According to DFT (PBE), the (100) surface plane of PdPtGe₂ (Pmn2₁) (3.6 Å film) (remark: doubtful: it includes the strain energy of another functional's geometry) has a γ_surf of 0.71 J m⁻².